TiIr2B4 (space group Immm), on the lattice of TiCo2B4 by PBEsol => computed band gap 0.00 eV
Ba2AlGeP (space group P21/m) by PBEsol => formation energy -0.71 eV per atom
La2AgAuSn4 (space group Amm2, #38) by SG4 => density of states within about 0.2 eV of the Fermi level 0.430 states/eV per atom
YInMn2O7 (space group Imma, #74) by BLYP (remark: doubtful: it includes the strain energy of another functional's geometry) => formation energy -2.26 eV per atom
C2H6Cd (space group P21/c, #14), pressure: 4 GPa by r2SCAN+D3(BJ) (remark: without LO-TO splitting) => highest zone-center phonon 3193 cm⁻¹
YAgCuPb (space group F-43m, #216) by r²SCAN => volume 20.7 Å³ per atom
C22H19NOSe (space group P1, #1), pressure: 2 GPa by HISS => computed smallest direct gap 3.429 eV
Y3GaO6 (space group Cmc21), +1.6% uniaxial strain along [100] by r²SCAN => energy relative to the unstrained cell 2.212 meV/atom, uniaxial stress, positive in tension 3.550 GPa